DFT results

Calculations on In₈NAs₇ (space group No. 146) (+3% shear deformation between [11̄00] and [0001]) with DFT (r2SCAN) yield a strain energy Es of 2.048 meV atom⁻¹ and a shearing stress (τ) of 0.902 GPa.

With MACE-MPA-0 (machine-learned potential), we obtain for CrN (space group P63/mmc) (-2% uniaxial strain along [1-100]) a strain energy Es of 2.889 meV atom⁻¹ and a longitudinal stress in uniaxial tension (+) or compression (−) of -6.036 GPa.

With PET-OMat-S (machine-learned potential), we obtain for In₉GaPb₂ (space group No. 123) (remark: doubtful: it relaxed to a cell whose proportions differ from the given one's by over 8%) a formation energy from the elements of 0.0 eV per atom.

With MACE-MPA-0 (machine-learned potential), we obtain for Mg3Pd4Ga2 (space group P-3m1) (+2.4% biaxial strain in the (0001) plane) a strain energy Es of 11.36 meV atom⁻¹ and an average in-plane stress (tensile positive) of 4.559 GPa.